r²SCAN gives TiV2As3 in Pmc21 a titanium 3d occupation number per atom of 2.9, a titanium 3d band centre (filled states only, Fermi level at zero) of -2.13 eV, a vanadium 3d occupation number per atom of 3.9, a vanadium 3d band centre (filled states only, Fermi level at zero) of -1.86 eV, an arsenic 4s occupation number per atom of 1.6 and an arsenic 4s band centre (filled states only, Fermi level at zero) of -11.39 eV.
r²SCAN predicts that Ni1 Ru5 Y6 in No. 65 has an Y 4d PDOS at EF (states/eV/Y atom) of 0.36, a Ni 3d PDOS at EF (states/eV/Ni atom) of 0.44 and a Ru 4d PDOS at EF (states/eV/Ru atom) of 0.50.
r2SCAN+U gives Na2 Ni1 O6 Os1 in No. 14 a spacing between the uppermost valence band and the next one of like spin of 0.00 eV.
r2SCAN+U gives Li3 O6 Sc2 V1 in No. 2 a DOS effective mass md* of the conduction band of 3.1 m₀, a CB effective density of states at 300 K of 1.4e+20 cm^-3, an E(next same-spin CB) − E(lowest CB) of 0.99 eV, a valence-band hole effective mass of 6.6 m₀, a mdh* of 11 m₀ and an effective density of states in the valence band at 300 K of 8.6e+20 cm^-3.